First-principles data

Task: estimate the PBEsol result for Sb substituting for Se in MgPb2S2Se (P3m1) (1 in 4).
Answer: substitution energy 2.41 eV